First-principles data

RbBrF (space group I4/mmm, tetragonal) by PBEsol → static k value 9
stannite Ag2ZnSiSe4 (space group I-42m, tetragonal) by r2SCAN (remark: doubtful) → static k value 10